DFT results

According to PBEsol on HSE06 geometries, Zn_Si in 3C-silicon carbide (F-43m, cubic) (3C polytype, charge +1, spin 3/2, about Td symmetry, nucleus: Si with 4 C at 1.88 to 1.89 Å, 3.59 Å from the atom with the most spin, mean of 6 alike) (remark: the isotropic part lacks core polarization) has an isotropic hyperfine interaction with the ²⁹Si nucleus of 0.58 MHz and an anisotropic part b of the silicon-29 hyperfine interaction (where A∥ = a + 2b) of -0.08 MHz.